| compound | space group | system | method | calculated smallest direct gap [eV] |
|---|---|---|---|---|
| NaCsGe2Br6 | Pm | - | PBEsol | 2.696 |
| Sn3ZnO4 | Pmm2 | +2% biaxial strain in the (001) plane | PBE0@PBE | 3.142 |